With a mean-field microkinetic model on optB88-vdW//rev-vdW-DF2 (worse than guessing on published processes), we obtain for thermal ALD of MoSi2 on Mo/Si-terminated tetragonal MoSi2(110) from Mo(CO)6, then Si3H8 (doses: 10 Pa for 2 s then 100 Pa for 10 s, with 5 s purges) (remark: this model missed its lab check; growth from the precursor alone may be false; the model has no sink for the precursor's carbon, so any that stays limits growth; no growth of MoSi2, with solid SiO2 favoured; that may be false, as this functional puts deposition too far uphill) a net areal density of Mo atoms added per cycle at 200 °C of 0.10 atoms/nm² and a net areal density of Si atoms added per cycle at 200 °C of 0.20 atoms/nm².